DFT results

[ωB97M-V/C-PCM//B3LYP-D4] oxidation of the In–Sb bond in the InSb cluster model InCl2(H2O)-SbH2 by H2O2 in aqueous solution, 3 further explicit waters, etchant at 1 mol/L, a second alternative to the lowest path found, multistep oxidation (remark: this method missed its lab check; rough, as a constrained structure stands in for a saddle; a closed shell was kept, though an open one is lower; probably too high, as this functional overestimates saddles with a long O-O bond; the metal has fewer neighbors than in many solids, so may react far more easily than its film; the metal may hold too few waters; ωB97M-V's barriers on metals are below measured ones): largest free energy barrier at 25 °C measured from the reactants or any preceding minimum = 113.6 kJ/mol
[DFT-r2SCAN] a-InGaZnO (In:Ga:Zn = 1:4:1), O atom (bonded to 2 Ga and 1 Zn; 2.54 Å from the defect) at an O vacancy holding two H (charge 0; as two H on metals; the missing O was bonded to 3 Ga and 1 Zn; nearest metals Ga at 1.7 Å, Ga at 2.0 Å, Ga at 2.4 Å, Zn at 2.7 Å and Ga at 3.5 Å) (remark: not checked against measurements; a learned potential made the glass; with the core hole its sign may differ): initial-state contribution to the O 1s binding energy shift from the average over O atoms in the defect-free film = 0.07 eV, O 1s binding energy shift without final-state effects, relative to the same atom in the absence of the defect = 0.16 eV